DFT results

According to r²SCAN+rVV10, Co replacing Ni (Co_Ni) in cubic perovskite strontium nickelate (1 out of 8) (remark: doubtful) has a N(E) within ~0.4 eV of E_F of 0.759 states/eV per atom, a spin polarisation of the electronic states near the Fermi level of 7.74 %, a cell spin magnetic moment of 5.384 Bohr magnetons and a largest on-site spin moment of 2.669 Bohr magnetons. At the r2SCAN level, Cr substituting for Mo in V5MoFe2 (I4/mmm) (1 in 4) shows an energy of substitution of 0.03 eV. At the r2SCAN level, tetragonal Mg2AgAlSe4 (#121) shows a calculated bandgap energy of 2.37 eV. According to PBEsol, Ga replacing Al (Ga_Al) (site 1 of 2) in monoclinic Al2B4N5As (#8) (1 out of 8) (remark: doubtful: the cell isn't fully relaxed) has a N(E) within ~0.4 eV of E_F of 0.048 states/eV per atom. According to LDA, YScSe2 (R-3m) has a N(E) within ~0.4 eV of E_F of 0.565 states/eV per atom. At the HSE12s level, the (100) surface plane of tetragonal Ta4AlSi (#97) (slab thickness = 6.2 Å) shows a calculated bandgap energy of 0.00 eV. According to HSE06, monoclinic CuAg3P4Se4 (#6) (remark: doubtful: it includes the strain energy of another functional's geometry) has a heat of formation of -0.12 eV/atom. At the r2SCAN level, Zn replacing Pd (Zn_Pd) (site 1 of 3) in orthorhombic Pd4Ni2Ge2Si (#38) (1 out of 16) shows a N(E) within ~0.4 eV of E_F of 0.215 states/eV per atom. According to PBEsol, a (11-20) slab of SrCu3 (≈10-Å-thick layer) has a lattice parameter a of 7.193 Å, a cell length b of 10.29 Å, a mean NN distance of 2.535 Å and a thickness between the outermost atoms of 8.590 Å. At the WC level, monoclinic Rh15IrPt20 (#8) shows a N(E) within ~0.4 eV of E_F of 1.571 states/eV per atom. At the HSE06 level, InAl2BN4 (P-42m) shows a lattice parameter a of 4.367 Å and a lattice parameter c of 4.265 Å. At the PBEsol level, the (001) surface plane of orthorhombic MgTi4N5 (#71) (slab thickness = 14.9 Å) shows an electron work function of 3.33 eV. At the r2SCAN level, a (100) slab of MgHf2Ni2 (ca. 7 Å thick, in the ordered crystal's own setting, outermost Hf sites occupied by Sc) shows a N(E) within ~0.2 eV of E_F of 0.704 states/eV per atom. At the PBEsol level, Fe replacing Ni (Fe_Ni) in tetragonal MgNi2P2 (#139) (1 out of 10) shows a N(E) within ~0.4 eV of E_F of 0.455 states/eV per atom. According to PBEsol, rhombohedral Zn2HfGeO6 (#146) has a heat of formation of -2.15 eV/atom. According to HISS+SOC, a nanosheet of monoclinic CdSbI (#11) (thickness 1 layer) has a calculated E_g (direct) of 1.190 eV.